DFT (r2SCAN) predicts that CaFeSi (P4/nmm) has a shear modulus of 43.7 GPa, a Young's modulus E of 106 GPa, a Poisson's ratio of 0.22, a density of 3.57 g/cm³, a bulk modulus (K) of 62.2 GPa and a universal anisotropic index of 0.56. r2SCAN+rVV10 gives Cs3Se6Sm2Tm (C2/m) a minimum Tm–Se interatomic distance of 2.85 Å, a minimum Sm–Se interatomic distance of 2.93 Å and a minimum Cs–Se interatomic distance of 3.55 Å.